Computed values

crystal	space group	theory	states at the Fermi level [per eV per atom]
AgAl₅La	P4/mmm	r²SCAN	0.35
BaIn₆Pt	P4/mmm	r²SCAN	0.31
V2IrC	R3m	r²SCAN	0.43
Ag₂InY₈	C2/m	r²SCAN	0.55
GaNiSi	F4̄3m	r²SCAN	0.30
Hf6IrSb2	P-62m	r²SCAN	0.50
GaMnNiTi	F4̄3m	r²SCAN	1.06
bixbyite-type thallium(III) oxide	-	r²SCAN	0.048
Ag₅Ca₂Zn₄	Immm	r²SCAN	0.32
NTaTi₃	C2/m	r²SCAN	0.62
La3Ag2Al9	Immm	r²SCAN	0.41
La5IrGe2	Pbam	r²SCAN	0.74
AlGa₂Pt₄Y	R3̄m	r²SCAN	0.22
Zr6AlSn	P4/mmm	r²SCAN	0.80
AgCa₂Cu₃Sb₄	P4̄m2	r²SCAN	0.25
CaZn3Al2	Cmcm	r²SCAN	0.22
scandium monoselenide	P6₃/mmc	r²SCAN	0.58
CoFeP₂V₂	Pmc2₁	r²SCAN	0.29
Nb₃NiS₆	P6₃22	r²SCAN	0.37
Ag₅Zr	C2/m	r²SCAN	0.46
In₃LaMgRh	Pmma	r²SCAN	0.41
Al₂Cu₃Sc	P6₃/mmc	r²SCAN	0.26
YHf3Pd12	P4/mmm	r²SCAN	0.091
EuNi₅	P6/mmm	r²SCAN	1.47
In₈RuY₂	P4/mmm	r²SCAN	0.34
CeNi₅	P6/mmm	r²SCAN	0.83
NpRu2	Fd-3m	r²SCAN	0.96
GeTe₃Y₄	Cmmm	r2SCAN+rVV10	0.37
Ge₇Mg₆Ni₁₆	Fm3̄m	r²SCAN	0.65
C₃N₃S₂Ti₈	P3̄m1	r²SCAN	0.29
MnNi₆Rh₅	Immm	r²SCAN	0.85
HfP₄Y₃	Cmmm	r²SCAN	0.19